Simulation summary

KHg4As3 in P4/mmm by PET-OMat-S (machine-learned potential) (remark: doubtful: it relaxed to a cell whose proportions differ from the given one's by over 8%) → heat of formation -0.01 eV per atom
HfWC2 in P4/mmm by PBE → elastic modulus C13 114.1 GPa, elastic modulus C33 695.8 GPa, elastic modulus C44 175.6 GPa, ν_VRH 0.228, aggregate compressional wave velocity V_P 6.335 km s⁻¹, S-wave velocity of the polycrystalline material 3.760 km s⁻¹